With HSE06, we obtain for Cr3Si-type PtNb$_{3}$ (remark: doubtful: the average over energy may be far from the value at the Fermi level itself, and can even change the other way) an electronic DOS in a window of about ±0.4 eV centered on the Fermi energy of 0.903 states/eV per atom. With HSE06, we obtain for a neutral selenium-on-sulfur antisite defect (next to 4 Mg) in trigonal Cd$_{3}$Mg$_{3}$S$_{2}$Se$_{4}$ [#156] (simulation box of 36 atoms) a mean outward relaxation of the nearest neighbours around the defect of 0.094 Å and a maximum change in position of a host atom of 0.096 Å. Calculations on a neutral As interstitial in MoAs [P3m1] (36-atom cell) with GGA-PBEsol yield an electronic DOS in a window of about ±0.4 eV centered on the Fermi energy of 0.489 states/eV per atom. With r²SCAN, we obtain for tetragonal Cu$_{4}$PdMg$_{5}$(110) [#123] (film 6.6 angstroms in thickness) a work function of 4.0 eV. With r²SCAN, we obtain for substitutional palladium on the iridium site (14-fold site) in rhombohedral Ir$_{4}$Zr$_{3}$ [#148] (substitution level 1/16) an a of 12.30 Å, a c lattice constant of 5.577 Å, a ⟨d⟩ from the doped site to its 14 NNs of 2.997 Å and a lattice volume change on a per-atom basis of 0.145 %. With HSE06, we obtain for substitutional sulfur on the oxygen site (3-fold site) in monoclinic AlScY$_{2}$O$_{6}$ [#12] (substitution level 1/36) a calculated largest gap near E$_{F}$ of 5.437 eV and a calculated E$_{gap}$ (HOMO-LUMO) of 5.437 eV. With MACE-MPA-0 (machine-learned potential), we obtain for Zr3Ti3CoSeS [P-6] a ΔE$_{f}$ of -0.8 eV per atom. Calculations on trigonal Al$_{5}$Ag(10-10) [#164] (film 12.4 angstroms in thickness) with GGA-PBEsol yield a calculated band gap of 0.0 eV. With PBEsol+DMFT, we obtain for PtPdS4 [P21/c] a largest persistent d-electron local moment in the paramagnet of 0.000 Bohr magnetons and a largest equal-time local magnetic moment of any d shell of 0.825 Bohr magnetons. With HSE06, we obtain for tetragonal TaHfScO$_{6}$(100) [#102] (film 7.2 angstroms in thickness) a calculated minimum direct band gap of 5.176 eV. With HSE06, we obtain for the (010) surface of Mg2Pt3Al [Cmmm] (18.5 Å film) an electronic DOS in a window of about ±0.2 eV centered on the Fermi energy of 0.261 states/eV per atom. With r²SCAN, we obtain for substitutional cadmium on the aluminum site (5-fold site) in tetragonal Al$_{3}$Zn$_{4}$AuLa$_{2}$ [#115] (substitution level 1/12) an electronic DOS in a window of about ±0.4 eV centered on the Fermi energy of 0.463 states/eV per atom.